DFT results

| crystal | symmetry | case | method | result |
|---|---|---|---|---|
| Rb2KTeH | P4/mmm | neutral vacancy on the H sublattice, 40-atom cell, from the pure elements | PET-OMat-S (machine-learned potential) | formation energy 1.0 eV |
| Ba3Pt7B2 | C2/m | substitutional Ga impurity at the B site, 1 in 6 | SevenNet-0 (machine-learned potential) | substitution energy -0.6 eV |